At the r2SCAN+rVV10 level, the (010) surface of NiSi (indexed in Pnma with b as the shortest axis), initially clean, following adsorption of 7.1 nitrogen atoms per nm² (lateral cell area of 1.13 nm²) (remark: a rebuilt layer, which a real surface needn't reach; the starting surface has a lower form) shows a work function of 4.79 eV and a change in work function from the unmodified surface of 0.01 eV.
At the r²SCAN level, an O atom (bonded to 2 Ga and 1 Zn; 2.66 Å from the defect) at interstitial H (charge +1; as a hydroxyl; nearest metals Zn at 2.4 Å, Ga at 2.5 Å, Ga at 2.8 Å, Ga at 2.8 Å and Ga at 2.9 Å) in amorphous gallium-zinc oxide (2:1 Ga:Zn) (remark: not checked against measurements; a learned potential made the glass; includes a lasting rearrangement of the glass; without the cell's charged background, about 0.2 eV higher per unit of positive charge; with the core hole its sign may differ) shows an initial-state O 1s binding-energy shift (relative to its element's mean in the defect-free film) of -0.07 eV and an initial-state O 1s binding-energy shift (relative to the same atom without the defect) of -0.07 eV.
At the LAK on r2SCAN geometries level, an O atom (bonded to 1 In and 2 Ga; 2.88 Å from the defect) at an O vacancy holding one H (charge -1; as H on metal; the missing O was bonded to 1 In, 1 Ga and 2 Zn; nearest metals Ga at 2.0 Å, Zn at 2.1 Å, Zn at 2.1 Å, In at 2.5 Å and Ga at 3.3 Å) in amorphous In-Ga-Zn oxide (In:Ga:Zn = 3:1:2) (remark: such values missed their lab check; a learned potential made the glass; it may ionize in a larger cell; metals trap two of the electrons, and in HSE06 such forms are almost never as stable as charge +1) shows a quadrupole coupling C_Q of ¹⁷O of 5.69 MHz.
According to rev-vdW-DF2, the reaction Ir(CH2CHCHCH2)(Cp)* → Ir(cyclo[CCHCHCHCH])(CH2CHCHCH2)* + H* on Ir(100) (remark: this method puts whole depositions too far uphill; an adsorbate's ring lies on the surface, and has nearly left its metal) has a reaction energy (each species adsorbed separately) of -4.25 eV.